Within DFT-HSE06, N on O's site next to a vacancy of Mg in MgO (Fm-3m) (charge 0, spin 1/2, about Cs symmetry, nucleus: Mg with 5 O at 1.96 to 2.14 Å and 1 N at 2.10 Å, 2.1 Å from the atom with the most spin) (remark: this charge is never the stable one) is found to have a ²⁵Mg NQCC of -5.85 MHz, an asymmetry parameter η of 0.88, a spin-up minus spin-down electron count in the atom's Voronoi cell of 0.032 electrons, a local s-channel spin population (PAW-sphere projection) of -0.002 electrons, a p-orbital spin population in the atom's PAW sphere of 0.004 electrons and a d contribution to the site's PAW-sphere spin magnetisation of 0.007 electrons.